When an O atom (bonded to 1 In and 3 Zn at 1.92 to 2.13 Å) in InGaZnO<sub>4</sub> (amorphous, low density, 5.53 g/cm³) (quenched sample no. 1, free of defects) is calculated with LAK on r2SCAN geometries (remark: such values missed their lab check; a learned potential made the glass), the ¹⁷O QCC (C_Q) is -3.17 MHz.